Simulation summary

beryllium selenide (P4/nmm), P on the Se site, 1 of 16 replaced by r2SCAN+D3(BJ) => unit-cell parameter a 3.614 Å, unit-cell edge length c 5.479 Å, average distance from the dopant site to its 4 nearest neighbors 2.135 Å, atomic volume change ΔΩ/Ω0 -2.905 %
(001) HfSn2SiO8 surface (Immm), 10.0 Å thick film by HSE06 => electron affinity χ 4.72 eV
BaNbP2O8 (C2/m) by r²SCAN => unit-cell parameter a 8.419 Å, b-axis lattice constant 5.320 Å, unit-cell edge length c 7.859 Å
LaOAt, sheet by GGA-PBEsol => electron affinity χ 2.93 eV
(0001) cesium nonachlorodibismuthate surface (P321), 9.4 Å thick film by GGA-PBEsol => average nearest-neighbor distance 2.862 Å, slab thickness d between the centres of the outermost atoms 6.211 Å, minimum atomic pair distance r_min 2.574 Å
(010) Ba3Au4 surface (Immm), 11.7 Å thick film by r²SCAN => near-Fermi-level density of states (DOS, window half-width ≈ 0.2 eV) 0.541 states/eV per atom
(100) YZnNiGe2 surface (I-4m2), 4.0 Å thick film by HISS (remark: doubtful: it includes the strain energy of another functional's geometry) => γ_surf 1.36 J/m2
Fe3Al2Ge (P63/mmc) by GGA-PBEsol => E_f -0.26 eV atom⁻¹
(110) CaMgGa2 surface (Fm-3m), 7.3 Å thick film by r²SCAN => average nearest-neighbor distance 2.916 Å, slab thickness d between the centres of the outermost atoms 5.539 Å, minimum atomic pair distance r_min 2.790 Å
La3IrNi2Sn3 (P31m), neutral Ir-on-La antisite, 27-atom cell, from the pure elements by r2SCAN+SOC (remark: doubtful: it includes the strain energy of another functional's geometry) => ΔEf 3.47 eV
Ni3Ti-type TiPt3, Be on the Pt site (site 2 of 2), 1 of 24 replaced by GGA-PBEsol => near-Fermi-level density of states (DOS, window half-width ≈ 0.4 eV) 0.578 states/eV per atom
Sr2Pd2Ga (C2/c), (100) surface, 9.8 Å film by r²SCAN => γ_surf 0.71 J/m2
Sn5Ge10Si (P3m1), neutral missing Ge atom (site 8 of 10), supercell size: 48 atoms by r²SCAN (remark: doubtful) => net spin magnetisation per cell 0.222 Bohr magnetons, highest spin moment of any atom 0.057 Bohr magnetons
Cs2NiH4 (I4/mmm) by MACE-MPA-0 (machine-learned potential) => volume 24.0 Å³ per atom
Ag5RhCo6Al4 (Fmm2) by HSEsol => magnetic moment per atom 0.63 μB per atom
Ti5VPd3 (Fmm2) by r²SCAN => volume 15.6 Å³ per atom
Tc2PdPtO8 (P-1) by r²SCAN => volume 10.9 Å³ per atom
(10-10) Al5Si surface (P-62m), 4.2 Å thick film by GGA-PBEsol (remark: doubtful) => near-Fermi-level density of states (DOS, window half-width ≈ 0.2 eV) 0.496 states/eV per atom
Hf3C2N (P-3m1), (10-10) surface, 5.6 Å film by r2SCAN+SOC => workfunction 4.35 eV
Zn4P2Sb3As3 (P1) by PET-OMAD-S (machine-learned potential) => VRH shear modulus G 24.17 GPa, VRH Young's modulus 63.79 GPa, maximum zone-centre vibrational frequency of the computational cell 345.9 cm⁻¹, formation energy referenced to the Cmc21 phases of Zn2PSb3 and Zn2PAs3 -4.607 meV/atom, Poisson's ratio (Hill) 0.320, longitudinal sound velocity vl (polycrystalline) 4.160 km/s
(100) Nb3Ge2 surface (P4/mbm), 3.4 Å thick film by HSE03 (remark: doubtful: it includes the strain energy of another functional's geometry) => γ_surf 2.48 J/m2
(001) hafnium dodecaboride surface (Fm-3m), 3.7 Å thick film by r²SCAN => near-Fermi-level density of states (DOS, window half-width ≈ 0.2 eV) 0.435 states/eV per atom
YHfN2 (R-3m) by SevenNet-0 (machine-learned potential) => volume 13.0 Å³ per atom
SrAu6Si (R-3m), (10-10) surface, 3.9 Å film by HSE06 (remark: doubtful: it includes the strain energy of another functional's geometry) => γ_surf 0.65 J/m2